{"compound": "substitutional Ga on an Hf site near the amorphous HfO2/amorphous InGaZn4O7 interface", "system": "0.7 Å deep in the a-HfO2 layer measured from interface 1, bonded to 5 O", "method": "HISS", "remark": "one site in one model; shallow levels aren't counted", "thermodynamically stable charge state with EF at the valence band maximum of amorphous InGaZn4O7 [e]": 1, "stable charge state with the Fermi level at the conduction band minimum of a-InGaZn4O7 [e]": -1}
{"compound": "face-centered cubic Au", "system": "point defect Ag_Au", "method": "r²SCAN", "remark": "the same calculation in PBEsol missed its lab check", "isotropic elastic dipole (positive for lattice expansion) [eV]": -0.3}
{"compound": "reaction CHC* → CH* + C* on Al/Sc-terminated Al3Sc(111) precovered with 13.8 Al per nm²", "system": "1.16 nm² surface supercell", "method": "rev-vdW-DF2", "remark": "the barrier may be too high, as the path starts above the reactants' lowest state", "breaking C–C bond length in the transition state [angstrom]": 2.05, "ν_imag of the transition state (magnitude, slab frozen) [cm-1]": 372, "net QTAIM charge on the adsorbate in the transition state [e]": -4.08, "ZPE correction to Ea,fwd [eV]": -0.08}
{"compound": "Si(100)-(2×1) with two H per dimer, one on each dimer atom", "system": "reaction Si-H* + MoO2Cl2 → Si-Cl* + MoHO2Cl, 1.18 nm² surface unit cell", "method": "r²SCAN+rVV10", "remark": "this method missed its lab check on barriers", "ETS relative to the separated reactants [eV]": 0.57}
{"compound": "InGaZnO4", "space_group": "No. 10", "system": "point defect Hg_Ga, cation-ordered structure, total magnetic moment 0 μB for q = +1 and 1 μB for q = 0", "method": "r²SCAN", "remark": "one charge would lose its carrier to a band", "generalised configuration coordinate offset ΔQ between the +1 and 0 charge states [amu^½ Å]": 1.02, "maximum ionic displacement between the +1 and 0 charge states [angstrom]": 0.08}
{"compound": "gas-phase reaction ZrCl3(NHEt) → ZrCl3(NH2) + C2H4", "method": "CCSD(T)//PBE0-D3(BJ)", "remark": "not checked against measurements", "Δ‡H at 298 K (one step) [kJ mol⁻¹]": 306.8}
{"compound": "K adatom on free-standing monolayer h-BN", "method": "dielectric-dependent range-separated hybrid r²SCAN", "remark": "such values missed their lab check", "trap level Et − Ev (+1/0) [eV]": 4.55, "(+1/0) charge transition level relative to the vacuum level [eV]": -3.29}
{"compound": "bare CoSi2(111), ending in a Si-Co-Si trilayer", "system": "HfCl4 adsorbed, 1.10 nm² cell", "method": "r²SCAN+rVV10", "d_min(Cl_molecule–Si_surface) [angstrom]": 2.32, "d_min(Hf_molecule–Si_surface) [angstrom]": 3.31, "maximum adsorption-induced Hf–Cl bond stretching in the molecule [%]": 10, "adsorbate net charge from Bader analysis [e]": -0.36}
{"compound": "clean (110)-oriented RuAl surface", "system": "surface Ru atom (bonded to 6 Al and 4 Ru, and to 2 Si of the adsorbate; 0.1 Å above the adsorbate-free surface's top heavy atom) beside reacted Si2Cl6 (split into Cl3Si2 (on Ru) and 3 × Cl (on Al and Ru)), surface coverage 1.00 nm⁻²", "method": "r²SCAN+rVV10", "remark": "other products may be lower", "length of the shortest ruthenium–aluminum bond [angstrom]": 2.56, "distance from Ru to its farthest bonded Al neighbor [angstrom]": 2.71, "smallest bonded Ru–Ru distance [angstrom]": 3.01, "maximum bond distance r_max(Ru–Ru) [angstrom]": 3.08, "d_min(Ru_surf–Si_ads) [angstrom]": 2.22, "max. Ru-Si bond length (substrate-adsorbate) [angstrom]": 2.32}
{"compound": "the reaction Rh(cod)(Cp)* → Rh(cod)* + (Cp)* on Rh(111) precovered with 3.8 NH per nm²", "system": "1.57 nm² cell, cod: 1,5-cyclooctadiene", "method": "r²SCAN+rVV10//rev-vdW-DF2", "remark": "the same calculation in rev-vdW-DF2 missed its lab check on clean surfaces' barriers; only an estimate, as no saddle converged; the slab's lower magnetic state isn't used", "ETS − EIS, with the adsorbed reactant as initial state [eV]": 0.74}
{"compound": "N vacancy near the interface of SiO2 on Si3N4", "system": "3.6 Å deep in the a-Si3N4 layer measured from interface 2, bonded to 3 Si", "method": "HISS", "remark": "one site in one model; not converged with the cell's size; the same calculation in HSE06 missed its lab check", "disproportionation energy U_eff for 2 D^q → D^(q+1) + D^(q−1), q = 0 [eV]": 1.64}
{"compound": "the gas-phase dissociative ionization e⁻ + SnH2(iPr) → SnH(iPr)⁺ + H + 2 e⁻", "method": "B2GP-PLYP-D3(BJ)//ωB97X-D3(BJ)", "remark": "not checked against measurements", "thermochemical threshold at 0 K [eV]": 9.50}
{"compound": "the gas-phase dissociative ionization e⁻ + FeF(CO) → Fe(CO)⁺ + F + 2 e⁻", "method": "PBE0-D3(BJ)//ωB97X-D3(BJ)", "remark": "not checked against measurements", "thermochemical threshold at 0 K [eV]": 12.28}
{"compound": "SiH3OCH(CH2N(CH3)2)(CH3) adsorbate on Si-terminated NiSi2(111)", "method": "rev-vdW-DF2", "remark": "some starts fell apart, so it may be short-lived", "shortest adsorbate-to-substrate N–Si bond distance [angstrom]": 2.16, "maximum C–C bond distance in the adsorbate [angstrom]": 1.54, "longest C–N bond in the adsorbed species [angstrom]": 1.50, "d(C–O) in the adsorbate [angstrom]": 1.44, "d(O–Si) in the adsorbate [angstrom]": 1.66, "longest Si–H bond in the adsorbed species [angstrom]": 1.50}
{"compound": "electron-induced cleavage of a free TaF5(CO) molecule into neutral TaF5, the CO⁺ fragment ion and 2 outgoing electrons", "method": "B2GP-PLYP-D3(BJ)//ωB97X-D3(BJ)", "remark": "not checked against measurements", "thermochemical threshold at 0 K [eV]": 14.47}
{"compound": "gaseous SnCl3(NHtBu)", "system": "name: (tert-butylamido)trichlorotin", "method": "ωB97M-V//ωB97X-D3(BJ)", "ΔE_relax (anion, neutral geometry → anion geometry) [eV]": -1.42}
{"compound": "gas-phase dissociative ionization e⁻ + TaF4(SMe) → TaF3(SMe) + F⁺ + 2 e⁻", "method": "r²SCAN-D4//ωB97X-D3(BJ)", "remark": "not checked against measurements", "thermochemical threshold at 0 K [eV]": 23.57}
{"compound": "chlorine-passivated silicon (001) surface with 2×1 periodicity", "system": "reaction Si2H6(g) + Cl* → SiH3* + SiH3Cl(g) (exchange with a surface group; the two bonds swap partners) at a surface Ge atom next to Ge, surface cell area 2.36 nm²", "method": "ωB97M-V//r²SCAN+rVV10", "remark": "not checked against measurements", "activation barrier relative to the adsorbed state [eV]": 2.13, "ETS relative to separated reactants [eV]": 1.87, "reverse activation energy from the adsorbed products [eV]": 2.73}
{"compound": "gas-phase reaction WCl → W + Cl", "method": "r²SCAN-D4//PBE0-D3(BJ)", "remark": "a ground state's spin is unsure", "bond dissociation energy at 298 K (as an enthalpy) [kJ mol⁻¹]": 409.9}
{"compound": "reactant complex of the gas-phase oxidative addition Ru(tmm)(CO)2 + Si2H6 → Ru(SiH3)2(tmm)(CO)2", "system": "singlet; tmm: trimethylenemethane", "method": "PBE0-D3(BJ)//ωB97X-D3(BJ)", "remark": "not checked against measurements", "H − H(separated reactants) at 298 K [kJ mol⁻¹]": -121.3}
{"compound": "amorphous HfO2 surface at a coverage of 6.7 OH per nm²", "system": "surface Hf atom (bonded to 6 O, and to O of the adsorbate; 3.7 Å below the adsorbate-free surface's top heavy atom) beside reacted HCHO (turned into CH3O2 (with OH from the slab, on Hf)), surface coverage 0.84 nm⁻²", "method": "PBEsol ΔSCF on r²SCAN+rVV10 geometries", "remark": "its lab check passed, but had no case like this; one small patch, and a learned potential made the glass; its calibration, in a metal, may not carry over; other products may be lower; less sure for a transition metal in a compound", "BE(Hf 4f7/2) relative to E_vac of the surface prior to adsorption (single-line experimental calibration) [eV]": 20.67}
{"compound": "wurtzite GaN", "space_group": "P63mc", "system": "B on Ga's site next to Zn on Ga's site, charge -1, C1 symmetry", "method": "HSE06 at r²SCAN's lattice", "shortest B–N bond length at the defect [angstrom]": 1.603}
{"compound": "amorphous Si3N4 with 4.3 NH2 and 4.3 NH per nm², carrying the product of N-H* + Mo(NtBu)2(NMe2)2 → N-Mo(NtBu)2(NMe2)* + HNMe2", "system": "reaction Mo(NtBu)2(NMe2)* + H2 → MoH(NtBu)(NHtBu)(NMe2)*, surface cell area 2.33 nm², p = 10 Pa", "method": "transition-state theory on rev-vdW-DF2//r²SCAN+rVV10", "remark": "not checked against measurements; its edge-sharing tetrahedra may be unusually reactive; one patch of a glass that a learned potential made; the product can fall back, so it assumes a further step that takes 1 s; the slab has a lower form; with estimated vibrations", "lg(r_net / s⁻¹) per site, competing pathways excluded, T = 150 °C": -16.2, "lg(r_net / s⁻¹) per site, competing pathways excluded, T = 250 °C": -15.3, "lg(r_net / s⁻¹) per site, competing pathways excluded, T = 350 °C": -14.8, "lg(r_net / s⁻¹) per site, competing pathways excluded, T = 450 °C": -14.4}
{"compound": "single gas-phase pair of neutral Ba and Pb atoms", "system": "unrestricted formalism, lowest electronic state obtained", "method": "scalar-relativistic r²SCAN", "⟨S²⟩(R = 2.6 Å)": 2.01, "⟨S²⟩(R = 2.8 Å)": 2.01}